Relaxed structures from a DFT study of interstitial C near the interface of nitrided SiO2 on the polar faces of 4H-SiC

They can include metastable forms and reference structures, such as a clean host or a free molecule. Learned potentials proposed many of the starting structures, and made any amorphous part.

A periodic cell (C84H3N13O62Si122, charge +2), relaxed in r2SCAN:
284
Lattice="11.0972 0 0 -0.4268 11.089 0 -0.4669 -0.38 26.8402" pbc="T T T"
Si 4.998 7.507 0.319
C 6.428 6.313 0.462
C 3.16 7.164 0.452
C 7.965 0.657 0.553
C 2.013 2.03 0.704
C 0.179 7.927 0.672
C 10.117 2.912 0.783
N 4.991 1.331 0.939
N 4.18 4.236 0.934
C 1.187 5.019 0.85
N 8.369 8.766 0.885
N 2.449 10.23 0.946
N 10.536 10.952 0.901
N 7.091 3.542 0.971
N 9.242 5.794 0.993
N 5.354 9.379 1.099
Si 9.727 1.119 1.314
Si 8.036 7.037 1.345
Si 1.996 8.518 1.295
Si 10.053 9.275 1.31
Si 7.182 9.999 1.329
Si 1.557 0.315 1.367
Si 6.676 1.86 1.371
Si 3.733 2.559 1.356
Si 0.745 3.304 1.422
Si 8.772 4.101 1.426
Si 5.836 4.708 1.383
Si 2.919 5.458 1.379
Si 4.059 10.786 1.449
Si -0.169 6.226 1.457
C 5.117 8.176 1.964
C 9.685 1.146 3.214
C 3.704 2.607 3.248
C 5.849 4.864 3.248
C 2.89 5.595 3.247
C 7.943 7.067 3.24
C 2.012 8.498 3.212
C 10.118 9.243 3.213
C 7.141 10.059 3.22
C 1.575 0.382 3.251
C 6.702 1.865 3.253
C 0.744 3.341 3.285
C 8.823 4.093 3.289
C -0.124 6.292 3.303
C 4.994 7.92 3.312
C 4.13 10.77 3.297
Si 6.274 0.174 3.924
Si 3.264 0.911 3.922
Si 0.299 1.618 3.896
Si 8.405 2.365 3.902
Si 5.416 3.111 3.894
Si 2.45 3.849 3.905
Si 10.542 4.566 3.923
Si 7.549 5.336 3.913
Si 4.579 6.076 3.898
Si 1.587 6.796 3.904
Si 9.684 7.538 3.898
Si 6.792 8.364 3.946
Si 0.717 9.743 3.879
Si 8.863 10.516 3.876
Si 3.647 9.112 3.972
C 6.271 0.154 5.803
C 3.283 0.895 5.799
C 0.298 1.619 5.778
C 8.409 2.363 5.785
C 5.428 3.116 5.777
C 2.446 3.857 5.783
C 10.544 4.579 5.795
C 7.551 5.338 5.789
C 4.578 6.088 5.775
C 1.585 6.804 5.789
C 9.679 7.545 5.781
C 6.702 8.302 5.803
C 3.693 9.033 5.824
C 0.724 9.745 5.771
C 8.836 10.496 5.765
Si 1.574 0.383 6.414
Si 9.69 1.128 6.411
Si 6.705 1.884 6.431
Si 3.723 2.626 6.421
Si 0.733 3.35 6.413
Si 8.83 4.096 6.413
Si 5.849 4.842 6.426
Si 2.871 5.58 6.42
Si -0.132 6.312 6.414
Si 7.985 7.049 6.439
Si 4.988 7.799 6.443
Si 10.113 9.266 6.422
Si 7.132 10.028 6.442
Si 1.987 8.521 6.452
Si 4.135 10.762 6.454
C 1.58 0.377 8.284
C 9.687 1.119 8.279
C 6.702 1.881 8.31
C 3.73 2.621 8.29
C 0.735 3.351 8.284
C 8.824 4.104 8.278
C 5.845 4.838 8.306
C 2.877 5.578 8.29
C -0.136 6.322 8.284
C 7.98 7.056 8.317
C 4.99 7.792 8.316
C 1.998 8.523 8.332
C 10.116 9.271 8.307
C 7.125 10.011 8.315
C 4.136 10.746 8.329
Si -0.12 -0.093 8.948
Si 2.031 2.094 8.897
Si 10.092 2.853 8.877
Si 7.129 3.61 8.947
Si 1.162 5.109 8.896
Si 9.268 5.815 8.945
Si 7.985 0.649 8.951
Si 4.995 1.388 8.957
Si 4.142 4.343 8.957
Si 6.271 6.559 8.959
Si 3.284 7.292 8.971
Si 0.286 8.032 8.968
Si 8.412 8.785 8.956
Si 5.418 9.511 8.967
Si 2.423 10.25 8.973
C 10.085 2.849 10.721
C -0.112 -0.085 10.846
C 7.986 0.648 10.839
C 4.991 1.382 10.842
C 2.042 2.081 10.752
C 7.136 3.612 10.835
C 1.164 5.119 10.752
C 9.271 5.813 10.839
C 6.274 6.557 10.845
C 8.414 8.791 10.841
C 4.145 4.342 10.858
C 3.278 7.283 10.868
C 0.277 8.03 10.867
C 5.413 9.497 10.856
C 2.421 10.243 10.873
Si 0.731 3.348 11.165
Si 1.587 0.408 11.517
Si 9.708 1.158 11.453
Si 6.698 1.887 11.457
Si 3.701 2.614 11.475
Si 8.865 4.076 11.453
Si 5.863 4.834 11.493
Si 2.843 5.552 11.5
Si -0.122 6.287 11.502
Si 7.989 7.059 11.451
Si 4.985 7.763 11.509
Si 1.983 8.509 11.501
Si 10.117 9.293 11.493
Si 7.119 10.012 11.471
Si 4.139 10.74 11.477
C 0.733 3.34 12.887
C 9.725 1.183 13.348
C 6.684 1.895 13.321
C 7.998 7.069 13.311
C 3.686 2.622 13.379
C 8.9 4.061 13.368
C 5.901 4.841 13.402
C 2.823 5.514 13.43
C -0.128 6.264 13.449
C 4.968 7.732 13.425
C 1.969 8.498 13.379
C 10.113 9.324 13.397
C 7.112 10.019 13.353
C 4.138 10.724 13.361
C 1.59 0.428 13.501
Si 0.358 1.851 13.914
Si 8.405 2.37 13.944
Si 2.212 3.748 13.902
Si -0.374 4.394 13.916
Si 7.659 5.341 13.937
Si 3.686 8.995 13.941
Si 6.257 0.169 13.96
Si 3.332 0.898 14.017
Si 5.42 3.136 14.002
Si 9.677 7.594 13.969
Si 6.699 8.274 13.987
Si 8.805 10.565 13.963
Si 4.547 5.971 14.067
Si 1.569 6.745 14.086
Si 0.72 9.755 14.085
C 0.737 3.312 15.208
O 7.946 5.465 15.55
H 6.71 8.266 15.467
O 3.634 0.971 15.64
O 8.387 2.201 15.583
O 3.494 8.955 15.564
O 8.557 10.749 15.598
N 6.304 0.413 15.703
O 4.532 5.676 15.704
N 9.507 7.787 15.68
N 5.37 3.103 15.761
N 0.744 9.437 15.832
N 1.641 6.808 15.86
Si 7.924 0.762 16.213
Si 5.055 1.462 16.3
H 0.722 3.285 16.297
Si 2.143 8.447 16.305
Si 8.988 6.329 16.438
Si 4.998 4.492 16.739
O 10.36 5.45 16.692
Si -0.614 8.78 16.709
Si 0.618 6.257 17.162
O 6.115 5.175 17.706
O 0.041 7.683 17.731
O 7.918 0.873 17.796
O 3.915 3.919 17.849
O 8.229 6.775 17.765
O 2.61 8.42 17.832
O 9.768 9.694 17.838
O 4.901 1.497 17.916
Si 6.87 6.345 18.512
O 1.179 5.644 18.579
O 5.961 7.674 18.702
Si 4.007 2.574 18.762
O 0.292 0.644 18.874
O 2.531 1.984 19.036
Si 10.016 10.458 19.232
Si 7.63 0.375 19.295
Si 2.484 8.84 19.37
O 6.03 10.338 19.35
O 2.085 10.405 19.402
Si 1.736 0.723 19.61
O 9.009 -0.26 19.812
Si 5.542 8.831 19.751
O 7.425 5.78 19.919
Si 0.689 6.363 19.982
O 3.957 8.759 20.026
O 10.149 6.194 20.072
O 1.447 7.813 20.1
O 7.423 1.712 20.184
O 4.691 2.779 20.209
O -0.38 9.765 20.567
Si 8.811 5.505 20.697
O 8.925 3.885 20.875
O 1.43 0.811 21.221
O 6.25 8.443 21.158
Si 7.943 2.693 21.37
O 1.181 5.614 21.351
Si 5.153 2.533 21.724
Si 0.208 10.611 21.836
O 6.557 3.313 21.986
O 5.431 0.983 22.151
O 8.59 6.154 22.16
O 7.543 10.504 22.163
O 8.726 1.854 22.527
Si 6.637 9.225 22.493
O 3.961 3.002 22.708
O 10.528 -0.034 22.8
O 1.253 9.82 22.812
Si 1.326 5.72 22.935
Si 8.99 0.331 23.008
O 2.537 6.778 23.34
O 5.329 9.728 23.313
Si 7.742 6.661 23.398
O 7.466 8.236 23.435
Si 5.282 0.169 23.536
O 1.803 4.293 23.496
O 6.264 5.928 23.48
O 0.006 6.171 23.76
O 3.725 0.134 23.901
Si 3.144 3.552 23.961
Si 2.031 10.28 24.154
O 8.631 0 24.58
O 4.183 4.601 24.674
O 8.608 6.415 24.72
O 6.125 0.826 24.785
Si 5.361 5.666 24.757
Si 2.862 7.387 24.771
O 2.591 8.944 24.906
O 2.624 2.466 25.039
Si 10.122 6.024 25.052
O 1.514 0.045 25.15
O -0.076 2.086 25.2
O 4.506 7.109 25.268
O 8.245 2.354 25.358
O 10.019 4.435 25.424
Si 7.592 0.843 25.498
Si 1.404 1.583 25.663
Si 9.729 2.882 25.795
O 6.361 5.443 26.006
O 2.136 6.55 25.96
O -0.44 7.174 26.11
H 0.754 4.641 26.601

A periodic cell (C84H3N13O62Si122, charge +3, net moment 1 μB), relaxed in r2SCAN:
284
Lattice="11.0972 0 0 -0.4268 11.089 0 -0.4669 -0.38 26.8402" pbc="T T T"
Si 5.002 7.498 0.311
C 6.431 6.308 0.458
C 3.162 7.162 0.453
C 7.965 0.657 0.551
C 2.012 2.028 0.702
C 0.18 7.926 0.669
C 10.117 2.911 0.781
C 1.187 5.017 0.849
N 4.991 1.331 0.938
N 4.18 4.234 0.934
N 8.368 8.765 0.883
N 2.449 10.229 0.946
N 10.536 10.951 0.9
N 7.091 3.54 0.971
N 9.243 5.793 0.993
N 5.354 9.385 1.097
Si 9.727 1.119 1.308
Si 3.732 2.558 1.35
Si 8.037 7.036 1.338
Si 1.997 8.517 1.289
Si 10.053 9.274 1.304
Si 7.182 10 1.323
Si 1.557 0.314 1.361
Si 6.676 1.859 1.366
Si 0.745 3.301 1.416
Si 8.773 4.099 1.419
Si 5.837 4.705 1.377
Si 2.919 5.456 1.373
Si 4.059 10.787 1.444
Si -0.169 6.224 1.451
C 5.122 8.182 1.953
C 9.684 1.145 3.212
C 3.703 2.607 3.247
C 5.848 4.863 3.246
C 2.889 5.594 3.245
C 7.943 7.066 3.237
C 2.011 8.498 3.211
C 10.117 9.242 3.211
C 7.14 10.058 3.217
C 1.574 0.381 3.25
C 6.702 1.864 3.252
C 0.743 3.34 3.283
C 8.823 4.092 3.287
C -0.125 6.291 3.301
C 4.99 7.922 3.303
C 4.129 10.771 3.296
Si 6.274 0.173 3.917
Si 3.263 0.91 3.915
Si 0.298 1.617 3.889
Si 8.404 2.364 3.894
Si 5.415 3.11 3.887
Si 2.449 3.848 3.897
Si 10.541 4.565 3.916
Si 7.549 5.336 3.905
Si 4.578 6.077 3.888
Si 1.586 6.796 3.897
Si 9.683 7.537 3.89
Si 6.79 8.363 3.936
Si 0.716 9.742 3.872
Si 8.862 10.515 3.868
Si 3.647 9.111 3.965
C 6.27 0.153 5.801
C 3.282 0.895 5.798
C 0.297 1.619 5.777
C 8.408 2.362 5.783
C 5.427 3.116 5.776
C 2.445 3.857 5.781
C 10.543 4.579 5.793
C 7.551 5.337 5.787
C 4.578 6.089 5.771
C 1.584 6.804 5.787
C 9.678 7.544 5.778
C 6.701 8.301 5.799
C 3.692 9.033 5.821
C 0.723 9.745 5.769
C 8.835 10.495 5.763
Si 1.573 0.383 6.406
Si 9.689 1.127 6.402
Si 6.704 1.884 6.423
Si 3.722 2.626 6.413
Si 0.733 3.35 6.404
Si 8.83 4.096 6.404
Si 5.849 4.842 6.416
Si 2.871 5.58 6.41
Si -0.133 6.312 6.405
Si 7.984 7.05 6.43
Si 4.987 7.799 6.433
Si 1.987 8.521 6.443
Si 10.113 9.265 6.414
Si 7.131 10.027 6.432
Si 4.134 10.761 6.446
C 1.579 0.377 8.284
C 9.686 1.118 8.277
C 6.701 1.881 8.308
C 3.729 2.622 8.29
C 0.734 3.351 8.284
C 8.824 4.104 8.276
C 5.844 4.839 8.303
C 2.877 5.579 8.287
C -0.136 6.322 8.282
C 7.979 7.056 8.314
C 4.99 7.792 8.314
C 1.997 8.523 8.33
C 10.115 9.271 8.305
C 7.124 10.01 8.313
C 4.135 10.746 8.327
Si -0.121 -0.095 8.943
Si 7.984 0.646 8.945
Si 2.031 2.093 8.892
Si 10.092 2.851 8.87
Si 7.13 3.609 8.94
Si 1.163 5.109 8.89
Si 9.268 5.815 8.939
Si 8.412 8.784 8.949
Si 4.995 1.385 8.951
Si 4.144 4.343 8.951
Si 6.271 6.558 8.952
Si 3.285 7.291 8.965
Si 0.286 8.031 8.962
Si 5.418 9.509 8.96
Si 2.424 10.249 8.967
C 10.081 2.85 10.718
C -0.114 -0.084 10.845
C 7.983 0.648 10.838
C 4.988 1.383 10.841
C 2.043 2.08 10.755
C 7.135 3.614 10.833
C 1.162 5.122 10.75
C 9.269 5.814 10.837
C 6.272 6.559 10.844
C 8.412 8.793 10.839
C 4.145 4.344 10.857
C 3.277 7.284 10.866
C 0.273 8.03 10.865
C 5.41 9.497 10.854
C 2.418 10.244 10.872
Si 0.721 3.357 11.162
Si 1.581 0.41 11.522
Si 9.703 1.162 11.454
Si 6.694 1.893 11.459
Si 3.698 2.62 11.479
Si 8.859 4.082 11.454
Si 5.859 4.839 11.495
Si 2.838 5.556 11.502
Si -0.127 6.292 11.503
Si 7.985 7.064 11.452
Si 4.98 7.766 11.511
Si 1.976 8.511 11.502
Si 10.112 9.297 11.495
Si 7.114 10.015 11.473
Si 4.133 10.744 11.479
C 0.739 3.331 12.885
C 9.725 1.181 13.348
C 6.685 1.895 13.321
C 7.999 7.069 13.31
C 3.689 2.623 13.379
C 8.905 4.057 13.367
C 5.905 4.841 13.403
C 2.825 5.512 13.43
C -0.125 6.259 13.449
C 4.969 7.731 13.426
C 1.969 8.495 13.378
C 10.113 9.324 13.397
C 7.11 10.018 13.354
C 4.138 10.724 13.361
C 1.59 0.424 13.501
Si 0.353 1.851 13.922
Si 2.208 3.751 13.914
Si -0.375 4.396 13.929
Si 7.66 5.345 13.944
Si 3.682 8.997 13.948
Si 6.254 0.172 13.971
Si 3.329 0.9 14.027
Si 8.402 2.372 13.954
Si 5.419 3.14 14.016
Si 9.674 7.598 13.978
Si 6.697 8.275 13.995
Si 8.801 10.565 13.971
Si 4.545 5.973 14.079
Si 1.566 6.749 14.1
Si 0.716 9.754 14.097
C 0.732 3.313 15.212
H 6.709 8.267 15.474
O 3.633 0.974 15.643
O 8.387 2.2 15.588
O 7.953 5.463 15.55
O 3.49 8.959 15.566
O 8.554 10.751 15.6
N 6.303 0.417 15.706
O 4.528 5.673 15.707
N 9.505 7.79 15.682
N 5.37 3.106 15.766
N 0.742 9.436 15.834
N 1.644 6.81 15.864
Si 7.923 0.763 16.228
Si 5.054 1.464 16.314
H 0.715 3.288 16.3
Si 2.144 8.45 16.32
Si 8.991 6.33 16.447
O 10.367 5.452 16.682
Si -0.617 8.784 16.719
Si 4.999 4.495 16.754
Si 0.621 6.257 17.172
O 6.122 5.182 17.702
O 0.042 7.683 17.729
O 7.913 0.874 17.805
O 8.23 6.779 17.767
O 2.612 8.422 17.84
O 9.766 9.7 17.839
O 4.9 1.501 17.924
O 3.916 3.919 17.854
Si 6.873 6.348 18.524
O 1.182 5.644 18.582
O 5.964 7.676 18.704
Si 4.007 2.577 18.777
O 0.298 0.642 18.873
O 2.532 1.984 19.042
Si 10.02 10.461 19.239
Si 7.63 0.376 19.31
Si 2.487 8.841 19.383
O 6.031 10.338 19.355
O 2.091 10.406 19.406
Si 1.738 0.722 19.619
O 9.012 -0.258 19.814
Si 5.547 8.83 19.761
O 7.431 5.774 19.92
Si 0.692 6.359 19.993
O 3.96 8.755 20.032
O 10.153 6.19 20.071
O 1.448 7.81 20.101
O 7.426 1.717 20.19
O 4.698 2.787 20.215
O -0.375 9.763 20.567
Si 8.816 5.504 20.706
O 8.931 3.885 20.885
O 1.43 0.808 21.226
O 6.258 8.439 21.162
Si 7.948 2.694 21.381
O 1.188 5.609 21.355
Si 5.158 2.537 21.733
Si 0.21 10.607 21.841
O 6.562 3.315 21.995
O 5.433 0.984 22.15
O 8.593 6.164 22.16
O 7.544 10.503 22.165
O 8.732 1.851 22.533
Si 6.638 9.225 22.499
O 3.963 3.004 22.712
O 10.53 -0.042 22.804
O 1.257 9.813 22.813
Si 1.33 5.717 22.941
Si 8.992 0.326 23.011
O 2.542 6.774 23.342
O 5.326 9.727 23.311
Si 7.743 6.663 23.401
O 7.463 8.237 23.446
Si 5.28 0.168 23.535
O 1.803 4.29 23.503
O 6.266 5.926 23.479
O 0.008 6.172 23.759
O 3.724 0.136 23.899
Si 3.146 3.55 23.966
Si 2.033 10.278 24.155
O 8.632 -0.003 24.583
O 4.183 4.6 24.68
O 8.608 6.412 24.723
O 6.123 0.825 24.785
Si 5.365 5.66 24.755
Si 2.866 7.387 24.771
O 2.597 8.944 24.909
O 2.627 2.463 25.043
Si 10.124 6.023 25.049
O 1.515 0.04 25.152
O -0.076 2.082 25.198
O 4.51 7.106 25.275
O 8.243 2.354 25.358
O 10.022 4.434 25.425
Si 7.591 0.843 25.493
Si 1.405 1.58 25.659
Si 9.729 2.881 25.789
O 6.365 5.437 26.005
O 2.138 6.552 25.961
O -0.438 7.172 26.11
H 0.754 4.638 26.599

A periodic cell (C84H3N13O62Si122, charge +3, net moment 1 μB), relaxed in r2SCAN:
284
Lattice="11.0972 0 0 -0.4268 11.089 0 -0.4669 -0.38 26.8402" pbc="T T T"
C 8.016 0.731 0.531
C 3.071 7.693 0.572
C 2.03 2.108 0.71
C 6.503 6.455 0.666
C 0.183 7.991 0.657
C 10.163 2.966 0.788
N 5.465 9.604 0.813
N 5.039 1.355 0.915
C 1.313 5.094 0.877
N 8.396 8.807 0.865
N 2.428 10.419 0.948
N 10.545 11.01 0.903
N 7.145 3.596 0.967
N 4.273 4.165 0.977
N 9.337 5.824 0.997
Si 5.391 7.911 1.177
Si 7.165 10.066 1.206
Si 9.739 1.173 1.3
Si 6.71 1.901 1.342
Si 1.853 8.818 1.322
Si 10.044 9.337 1.292
Si 4.145 10.79 1.349
Si 1.548 0.433 1.379
Si 3.78 2.521 1.363
Si 0.785 3.361 1.428
Si 8.821 4.138 1.423
Si 5.897 4.743 1.416
Si 8.157 7.069 1.353
Si 3.055 5.282 1.541
Si -0.086 6.271 1.458
C 3.804 6.99 1.534
C 4.538 7.592 2.855
C 9.665 1.142 3.208
C 6.705 1.847 3.234
C 7.989 7.043 3.237
C 1.901 8.531 3.197
C 10.098 9.254 3.206
C 7.114 10.035 3.153
C 4.139 10.71 3.225
C 1.552 0.395 3.264
C 3.705 2.556 3.264
C 0.723 3.319 3.296
C 8.83 4.092 3.291
C 5.858 4.82 3.282
C -0.12 6.282 3.306
C 2.833 5.446 3.373
Si 3.614 9.007 3.796
Si 6.255 0.14 3.878
Si 3.273 0.85 3.899
Si 0.275 1.608 3.902
Si 8.395 2.357 3.892
Si 5.417 3.069 3.896
Si 10.542 4.555 3.927
Si 7.553 5.312 3.919
Si 4.532 5.971 3.906
Si 1.576 6.771 3.898
Si 9.718 7.542 3.903
Si 6.929 8.362 3.897
Si 0.676 9.764 3.891
Si 8.845 10.51 3.853
Si 2.415 3.748 3.963
C 6.688 8.275 5.728
C 3.704 8.981 5.715
C 8.825 10.478 5.75
C 6.264 0.132 5.769
C 3.282 0.854 5.786
C 0.286 1.602 5.786
C 8.402 2.348 5.78
C 5.422 3.086 5.782
C 2.435 3.801 5.827
C 10.544 4.564 5.802
C 7.552 5.316 5.792
C 4.578 6.055 5.772
C 1.583 6.785 5.784
C 9.684 7.532 5.781
C 0.712 9.734 5.776
Si 1.57 0.366 6.407
Si 9.679 1.11 6.402
Si 6.698 1.857 6.416
Si 3.722 2.579 6.425
Si 0.721 3.323 6.428
Si 8.831 4.076 6.409
Si 5.848 4.811 6.419
Si 2.864 5.547 6.41
Si -0.13 6.295 6.41
Si 7.985 7.025 6.416
Si 4.974 7.772 6.389
Si 1.998 8.504 6.41
Si 10.108 9.254 6.418
Si 7.118 10.014 6.405
Si 4.131 10.711 6.398
C 1.577 0.359 8.282
C 9.68 1.097 8.275
C 6.698 1.853 8.301
C 3.729 2.591 8.296
C 0.725 3.33 8.3
C 8.82 4.083 8.277
C 5.841 4.814 8.3
C 2.873 5.554 8.285
C -0.138 6.304 8.282
C 7.973 7.041 8.298
C 4.989 7.772 8.28
C 2.003 8.506 8.306
C 10.111 9.255 8.303
C 7.118 9.984 8.289
C 4.132 10.712 8.294
Si -0.123 -0.112 8.941
Si 7.979 0.622 8.936
Si 4.992 1.352 8.94
Si 2.028 2.071 8.898
Si 10.085 2.83 8.876
Si 7.125 3.584 8.937
Si 4.14 4.317 8.949
Si 1.159 5.089 8.894
Si 9.264 5.797 8.933
Si 6.265 6.539 8.937
Si 3.284 7.272 8.948
Si 8.408 8.766 8.94
Si 5.412 9.485 8.941
Si 0.288 8.015 8.951
Si 2.425 10.227 8.954
C 10.076 2.831 10.721
C -0.115 -0.101 10.841
C 7.98 0.626 10.829
C 4.986 1.358 10.832
C 2.04 2.061 10.758
C 7.132 3.593 10.828
C 1.159 5.105 10.752
C 9.265 5.798 10.831
C 6.269 6.542 10.831
C 8.408 8.776 10.829
C 5.407 9.478 10.838
C 4.142 4.324 10.854
C 3.276 7.266 10.853
C 0.274 8.014 10.855
C 2.418 10.225 10.862
Si 0.718 3.338 11.162
Si 7.981 7.047 11.445
Si 1.581 0.391 11.52
Si 9.7 1.142 11.45
Si 6.691 1.872 11.453
Si 3.697 2.599 11.476
Si 8.855 4.065 11.45
Si 5.857 4.822 11.488
Si 2.837 5.539 11.499
Si -0.13 6.276 11.5
Si 4.978 7.749 11.5
Si 1.976 8.492 11.495
Si 10.11 9.279 11.487
Si 7.109 9.996 11.466
Si 4.131 10.723 11.473
C 0.739 3.314 12.884
C 9.723 1.163 13.342
C 6.682 1.879 13.315
C 7.997 7.054 13.304
C 7.106 10.002 13.347
C 3.69 2.607 13.377
C 8.903 4.042 13.362
C 5.906 4.828 13.395
C 2.825 5.497 13.431
C -0.127 6.243 13.447
C 4.968 7.717 13.415
C 1.967 8.477 13.371
C 10.111 9.307 13.389
C 4.136 10.707 13.357
C 1.591 0.408 13.498
Si 0.351 1.834 13.92
Si 8.401 2.356 13.947
Si 2.207 3.735 13.913
Si -0.378 4.381 13.928
Si 7.66 5.331 13.943
Si 3.678 8.981 13.943
Si 6.25 0.159 13.97
Si 3.33 0.886 14.03
Si 5.419 3.129 14.015
Si 9.671 7.584 13.977
Si 6.694 8.26 13.989
Si 8.797 10.549 13.965
Si 4.548 5.962 14.074
Si 1.563 6.733 14.105
Si 0.713 9.737 14.093
C 0.728 3.297 15.211
O 7.956 5.452 15.548
H 6.703 8.251 15.468
O 3.64 0.969 15.645
O 8.39 2.187 15.579
O 3.486 8.943 15.56
O 8.55 10.735 15.592
N 6.301 0.411 15.704
O 4.549 5.678 15.704
N 9.501 7.778 15.68
N 5.376 3.106 15.764
N 0.738 9.423 15.828
N 1.639 6.796 15.87
Si 7.924 0.752 16.222
Si 5.058 1.467 16.32
H 0.711 3.272 16.299
Si 2.139 8.438 16.319
Si 8.991 6.318 16.451
O 10.368 5.443 16.691
Si -0.624 8.778 16.719
Si 5.015 4.501 16.757
Si 0.617 6.251 17.192
O 6.132 5.184 17.717
O 0.036 7.682 17.73
O 7.917 0.869 17.796
O 3.918 3.935 17.844
O 8.234 6.772 17.77
O 2.606 8.417 17.838
O 9.76 9.696 17.837
O 4.911 1.523 17.93
Si 6.88 6.356 18.542
O 1.169 5.652 18.611
O 5.967 7.684 18.706
O 0.291 0.65 18.84
Si 4.001 2.598 18.776
O 2.523 1.996 18.99
Si 10.018 10.473 19.232
Si 7.628 0.385 19.305
Si 2.482 8.856 19.377
O 6.032 10.346 19.35
O 2.086 10.422 19.378
Si 1.733 0.74 19.582
O 9.012 -0.243 19.811
Si 5.544 8.84 19.762
O 7.44 5.814 19.949
Si 0.694 6.377 20.026
O 3.956 8.773 20.021
O 10.156 6.22 20.123
O 1.443 7.834 20.104
O 7.418 1.734 20.166
O 4.645 2.824 20.232
O -0.367 9.795 20.564
Si 8.817 5.524 20.749
O 8.941 3.9 20.87
O 1.433 0.851 21.187
O 6.239 8.451 21.167
Si 7.94 2.716 21.354
O 1.212 5.647 21.392
Si 5.146 2.619 21.748
Si 0.222 10.657 21.827
O 6.568 3.373 21.944
O 5.415 1.067 22.165
O 8.587 6.142 22.222
O 7.578 10.468 22.174
O 8.696 1.857 22.512
Si 6.619 9.226 22.512
O 10.542 0.017 22.786
O 4.007 3.14 22.765
O 1.276 9.891 22.807
Si 8.996 0.342 22.995
Si 1.306 5.767 22.984
O 5.319 9.8 23.287
Si 5.284 0.234 23.541
Si 7.729 6.639 23.466
O 2.404 6.875 23.463
O 7.382 8.203 23.468
O 1.823 4.365 23.574
O 6.341 5.795 23.607
O -0.063 6.176 23.739
O 3.733 0.201 23.929
Si 3.191 3.661 24.035
Si 2.025 10.361 24.163
O 8.655 0.044 24.577
O 6.15 0.888 24.779
O 4.183 4.699 24.808
Si 5.303 5.853 24.821
O 8.621 6.503 24.8
Si 2.962 7.535 24.795
O 4.555 7.305 24.919
O 2.514 9.045 24.976
O 1.499 0.136 25.138
O 2.671 2.535 25.081
Si 10.128 6.074 25.069
O -0.042 2.174 25.194
O 8.28 2.414 25.352
Si 7.62 0.905 25.476
O 10.049 4.501 25.485
Si 1.431 1.665 25.661
Si 9.757 2.939 25.797
O 6.251 5.783 26.143
O -0.306 7.199 26.11
O 2.454 6.747 26.216
H 0.893 4.687 26.627
